orthorhombic Nb₅Ag (Cmmm)
functional: PET-MAD-S 1.6 (machine-learned potential)
bulk modulus: 141 GPa

Mg2ScN (R-3m)
functional: OFR2
remark: doubtful: it includes the strain energy of another functional's geometry
energy of formation: -0.4 eV/atom

cubic MgTiIrZn (F-43m)
functional: DFT-HSE06
volume: 15 Å³/atom

monoclinic HfSnPb (C2/m), 2/2 superlattice
functional: DFT-r2SCAN
theoretical band gap: 0.0 eV